DFT results

Compound	Symmetry	Functional	Result
La6Ge2AsSe3	C2/m	r²SCAN+rVV10	CIELAB lightness L* 61; CIELAB a* 1; CIELAB b* -5; chroma C* 5
Cu2ZrTeSeS	C2/m	DFT (r2SCAN)	EFG Vzz (Se) 11.4 ×10²¹ V/m²; EFG asymmetry parameter η at the Se site 0.78; EFG Vzz (S) -7.55 ×10²¹ V/m²; EFG asymmetry parameter η at the S site 0.05; magnitude of CQ(S) 12.7 MHz; highest ν_NQR(S) 6.34 MHz
CsRbGeCl4	I4mm	r²SCAN+rVV10	nearest-neighbour Ge–Cl distance 2.53 Å; nearest-neighbour Rb–Cl distance 3.24 Å; nearest-neighbour Cs–Cl distance 3.39 Å
V12MnSn3	Pmmm	DFT (r2SCAN)	n(V 3d) per atom summed over filled states 4.0; normalized first moment of the occupied V 3d projected density of states about EF -1.54 eV; n(Mn 3d) per atom summed over filled states 5.7; normalized first moment of the occupied Mn 3d projected density of states about EF -2.48 eV; n(Sn 5s) per atom summed over filled states 1.3; normalized first moment of the occupied Sn 5s projected density of states about EF -8.66 eV